DFT results

- tetragonal Li₄UO₅ (space group No. 87), Co incorporated on the U sublattice (CoU): r²SCAN with HSE06 band edges (remark: further charges may be stable) full width at half maximum of the emission band at 300 K for electron capture at charge -1 0.62 eV
- stannite-type Cu₂CdSiTe₄, N incorporated on the Te sublattice (NTe): r²SCAN+rVV10 with HSE06 band edges acceptor ionization energy (-1/0) 0.04 eV, (-1/0) thermodynamic transition level below the conduction band edge 1.25 eV
- monoclinic Ag₂HgGeS₄ (space group No. 7), N incorporated on the S sublattice (NS), Wyckoff position 2a at (0.61, 0.12, 0.99), chemical potentials most favourable to the defect: r²SCAN with HSE06 band edges (remark: further charges may be stable) defect formation energy of the +3 charge state for E_F at the valence band edge 3.46 eV, defect formation energy of the +2 charge state for E_F at the valence band edge 3.18 eV, defect formation energy of the +1 charge state for E_F at the valence band edge 3.47 eV, defect formation energy of the -1 charge state for E_F at the valence band edge 3.91 eV
- hexagonal BaAuP(101̄0) slab (space group No. 194), half a layer of Ba termination above AuP: r²SCAN+rVV10 surface energy γ 1.04 J m-2
- Y4Al2O9 (space group P21/c), N on O's site, site 4e at 0.11 0.74 0.54: r²SCAN with HSE06 band edges acceptor ionization energy (-1/0) 2.47 eV, (-1/0) thermodynamic transition level below the conduction band edge 3.66 eV
- trigonal BaGaSnH (space group No. 156), Cr incorporated on the Ga sublattice (CrGa): r²SCAN with HSE06 band edges acceptor ionization energy (-1/0) 0.04 eV, (-1/0) thermodynamic transition level below the conduction band edge 0.78 eV, (-2/-1) thermodynamic transition level above the valence band edge 0.77 eV, (-2/-1) thermodynamic transition level below the conduction band edge 0.05 eV
- alpha-Al2O3 (space group R-3c), N on O's site next to a vacancy of Al: HSE (remark: N_O–v_Al can rearrange into a lower defect) acceptor ionization energy (-1/0) 2.50 eV, (-1/0) thermodynamic transition level below the conduction band edge 5.60 eV, (-3/-1) thermodynamic transition level above the valence band edge 3.02 eV, (-3/-1) thermodynamic transition level below the conduction band edge 5.08 eV
- Hf3Pd4P3 (space group Pnma), (100) surface, ending in HfP over Hf: r²SCAN surface energy γ 1.88 J m-2
- tetragonal SnO, pair made of a Sn vacancy and a Sn vacancy (VSn–VSn): HSE (remark: v_Sn–v_Sn(-4) may not be converged) pair binding energy for V_Sn (q = -2) + V_Sn (q = -2) → (V_Sn–V_Sn) (q = -4) (positive = bound) -0.45 eV
- alpha-quartz SiO₂ (space group No. 154), Hf incorporated on the Si sublattice (HfSi): HSE (remark: shallow levels aren't counted) only stable defect charge 0 e
- GaTeCl (space group Pnnm), interstitial H: r²SCAN+rVV10 with HSE06 band edges (-1/+1) thermodynamic transition level above the valence band edge 1.71 eV, (-1/+1) thermodynamic transition level below the conduction band edge 1.31 eV
- triclinic C₁₆H₁₂N₂O₈ (space group No. 2), S incorporated on the O sublattice (SO), lattice site 2i, frac. coords [0.25, 0.5, 0.7]: DD-RSH-CAM (0/+1) thermodynamic transition level above the valence band edge 0.82 eV, donor ionization energy (0/+1) 3.92 eV, acceptor ionization energy (-1/0) 4.26 eV, (-1/0) thermodynamic transition level below the conduction band edge 0.48 eV
- Co3(BO3)2 (space group Pnnm), (011) surface, ending in O over CoO: r²SCAN+U outward relaxation of surface O atoms relative to the slab center -0.13 Å
- orthorhombic SbO(AsO₄) (space group No. 19), Cl incorporated on the O sublattice (ClO), Wyckoff position 4a at (0.05, 0.5, 0.97), chemical potentials most favourable to the defect: r²SCAN with HSE06 band edges formation energy with the Fermi level at midgap 1.27 eV
- tetragonal Zn₂GeSiP₄ (space group No. 82), Tb incorporated on the Zn sublattice (TbZn), 2c site at fractional coordinates (0, 0.5, 0.25), growth optimized for forming this defect: r²SCAN with HSE06 band edges formation energy with the Fermi level at midgap 2.37 eV
- ZrₓTe₁₋ₓSe₂ (x = 0.741) (space group No. 164), random alloy: HSE calculated E_gap 1.44 eV
- trigonal La₆MnGe₂S₁₄ (space group No. 143), neutral Mn vacancy (VMn), manganese-rich environment: r²SCAN energy of formation with atoms fixed at their unrelaxed positions 4.29 eV, net moment change 3 μB
- β-Si₃N₄, pair made of O incorporated on the N sublattice and Si on the N site (ON–SiN): HSE (remark: shallow levels aren't counted) highest charge state in which the defect is stable 2 e
- orthorhombic YScPt₂Ga₄(001) slab (space group No. 38), Y termination above 2 Ga: r²SCAN work function φ 3.22 eV
- Th3P4-type La₃Se₄(110) slab, La termination above Se and, on the other side, Se termination above La: r²SCAN+rVV10 average surface formation energy 0.91 J m-2, half the trace of the mean surface stress tensor (tensile positive) 0.2 N/m
- Nb₂.₂₅Hf₀.₇₅Si₂ (space group No. 127), random alloy: r²SCAN alloy formation energy relative to the end members -22.7 meV atom⁻¹, Ω (regular solution model) -0.201 eV per shared site, calculated density 8.12 g/cm^3, V/V_Vegard − 1 -0.3 %
- Gd2US5 (space group Pnma), (001) surface, ending in S over S and 2 S, from the bulk band edges: r²SCAN ionization potential (IP) 5.15 eV
- orthorhombic Sr2Ge (space group Pnma), (001) surface, ending in Sr over Ge: r²SCAN energy of the lowest unoccupied surface state below the CBM 0.41 eV, mean in-plane tensile surface stress 0.1 N/m
- TbTaO4 (space group C2/c), Zr on Tb's site, in the growth that favours it most: r²SCAN with HSE06 band edges defect formation energy of the +1 charge state for E_F at the valence band edge -3.83 eV, defect formation energy of the -1 charge state for E_F at the valence band edge 6.36 eV